Calculated properties

Compound, Space group, System, Theory, Remark, Result
Na2Au2SnPbO4, C2, -, PBEsol, -, mean Na-site bond distance (CN = 2) 2.407 angstrom
Ti2TaWC4, P2/m, -, PET-OMat-S (machine-learned potential), -, lowest ω_opt(Γ) (< 0 if imaginary) 90.35 cm⁻¹
BeCdHgSe3, Cm, -, PET-OMAD-S+D3(BJ) (machine-learned potential), -, volume 23.1 Å^3/atom
zinc diarsenide, P-3m1, -, LDA, doubtful, N(E) within ~0.4 eV of EF 0.385 states/eV per atom
AlB2N3, I-4m2, "(110) biaxial strain, ε∥ = +2.25%, ε⊥ = 0", r2SCAN, -, elastic strain energy 15.88 meV per atom; average in-plane stress (tensile positive) 15.45 GPa
CaPdAuP2, I-4m2, -, SG4, -, theoretical band gap 0.00 eV
KZrF5, Immm, -, HSE06, -, theoretical band gap 8.32 eV
AlPbO3, P-31m, -, LDA, -, effective mass of electrons 0.19 m_e
Ag2ScInS4, I-4, -, PBEsol, without LO-TO splitting, ω_max(Γ) 348 cm⁻¹
Hf2CoPtGe2, P3m1, -, r2SCAN+rVV10, -, ΔEf -0.76 eV atom⁻¹
In4NAs3, P3m1, at 1.5 gigapascals, PBEsol, -, N(E) within ~0.2 eV of EF 0.100 states/eV per atom
ZrSnO4, I-4m2, (001)-plane biaxial strain: +0.8%, TM, -, elastic strain energy 1.064 meV per atom; average in-plane stress (tensile positive) 1.796 GPa
V6PtIn, Pm-3, -, PBEsol, -, ΔEf -0.16 eV atom⁻¹
TiTa3Si2, Fmm2, -, HSE06, -, N(E) within ~0.4 eV of EF 0.452 states/eV per atom
Pb4SbSe2Br, I4/mmm, -, PET-OMAD-S (machine-learned potential), -, elastic stiffness coefficient c44 5.71 GPa; highest zone-center phonon frequency of the computed cell 139.3 cm⁻¹; Poisson's ratio from the Hill-averaged bulk and shear moduli 0.337; polycrystalline P-wave velocity 2.752 km/s; polycrystalline shear wave velocity 1.365 km/s; Debye temperature from elastic constants 146.4 K
Sc3HfZr2Ir6, C2/m, -, PET-MAD-S 1.6 (machine-learned potential), -, volume 17.3 Å^3/atom